Computed values

[r2SCAN+rVV10] slab model of the monoclinic ZrO2 (011) surface (P21/c, free-standing, 8 cation layers), with 1 HF taken up on each face per 38 Å² cell (remark: not checked against measurements; sensitive to the arrangement of H; the k-mesh can miss a band edge): mean ionization potential (IP) of the top and bottom surfaces = 7.60 eV, mean electron affinity of the two faces = 3.31 eV, calculated bandgap energy (counting any surface states) = 4.3 eV
[HSE06 on r2SCAN+rVV10 geometries] free-standing HfO2 slab (parent phase: polar orthorhombic Pca21, orientation: (100), cation layers: 6), polar axis c, with 2 HCl taken up on each face per 25 Å² cell (remark: not checked against measurements; sensitive to the arrangement of H; the k-mesh can miss a band edge): mean ionization potential (IP) of the top and bottom surfaces = 8.54 eV, mean electron affinity of the two faces = 3.44 eV, calculated bandgap energy (counting any surface states) = 5.1 eV
[HSE06 on r2SCAN+rVV10 geometries] free-standing Hf0.5Zr0.5O2 slab (parent phase: polar orthorhombic Pca21, orientation: (101), cation layers: 6), polar axis c, Hf and Zr in alternate planes, bare (remark: not checked against measurements; the k-mesh can miss a band edge): ionization energy I at the face with positive polarization charge = 6.63 eV, ionisation energy at the polarisation's negative face = 7.60 eV, electron affinity χ of the positively poled surface = 1.87 eV, electron affinity (EA) on the face with negative polarisation charge = 2.85 eV, calculated bandgap energy (counting any surface states) = 4.8 eV